DFT results

- ScInGa₂O₆ (P3̄m1, no. 164), substitutional Zn on the Ga site (ZnGa), substituted fraction x = 1/6: HSE03 calculated largest Eg near the Fermi energy 2.779 eV, calculated occupied-unoccupied gap 0.773 eV, net spin magnetisation per cell 1 μB, maximum local spin moment 0.313 μB
- Li, slab model of the (112̄0) surface, ≈8 Å thick, Li → Ag substitution at the outermost Li sites: DFT-PBEsol mean density of states in a window of roughly ±0.2 eV centred on EF 0.338 states/eV per atom
- MgSnIBr₅, two-dimensional (2D) nanosheet: PBE+D3 (remark: doubtful) ionisation energy 6.81 eV
- SnCd₂Se₂Te(112̄0) surface (P3̄m1, no. 164), thickness t = 4.2 Å: DFT-PBEsol surface energy 0.25 J m⁻²
- PbSi₂Ge₃ (P3m1, no. 156): PET-OMat-S (machine-learned potential) bulk modulus 52 GPa
- WMo2VS8 (Imm2), neutral S-on-Mo antisite, 24-atom cell, from the pure elements: r2SCAN+D3(BJ)-ATM (remark: doubtful: it includes the strain energy of another functional's geometry) formation energy E_f 6.95 eV
- ordered AlP₀.₇₅As₀.₂₅(010) surface (Cm, no. 8), thickness t = 7.8 Å: PBE+D3(BJ) (remark: doubtful: it includes the strain energy of another functional's geometry) surface energy 1.08 J m⁻²
- CdBeSeTe (P3m1, no. 156): PBE0@PBE calculated Eg (direct) 2.674 eV